Formula	Case	Theory	Remark	Result
otherwise H-passivated (110) surface of Si	band of the scissor of PH2 bonded to Si (one mode per cell) at the reacting site after the step PH3(g) → PH2* + H* (at two bonded surface atoms (bare Si and bare Si)), 1.3 nm² per periodic cell	r2SCAN+rVV10	the product may have lower forms	harmonic wavenumber 1073 cm-1; harmonic wavenumber with D in place of H 770 cm-1
amorphous SiO2 with 4.1 OH per nm²	band of the rock of CH3 bonded to C (the 2nd highest in wavenumber of 3 such; 3 modes per cell) at the reacting site before the step O-H* + O-Hf(NEtMe)3* → (O)2Hf(NEtMe)2* + HNEtMe (earlier: Hf(NEtMe)4 binds at O-H and loses NEtMe as HNEtMe), 1.5 nm² cell	r2SCAN+rVV10	such values missed their lab check in r2SCAN+rVV10; one small patch, and a learned potential made the glass	harmonic wavenumber (intensity-weighted mean) 892 cm-1; harmonic wavenumber with D in place of H 731 cm-1